Computed values

aqueous conversion of [VO(O<sub>2</sub>)(OH)(H<sub>2</sub>O)<sub>3</sub>] and H<sub>2</sub>O<sub>2</sub> into [VO(HO<sub>2</sub>)(O<sub>2</sub>)(H<sub>2</sub>O)] with elimination of 3 H<sub>2</sub>O, ligand, in any protonation state: peroxide by ωB97M-V/SMD//B3LYP-D4 with no outer waters (remark: not checked against measurements, and ωB97M-V/SMD's mean absolute error on binding constants is 8.1 log units) → decimal logarithm of the equilibrium constant K at 25 °C 8.1, standard Gibbs free energy change for the reaction at 25 °C -46.3 kJ mol⁻¹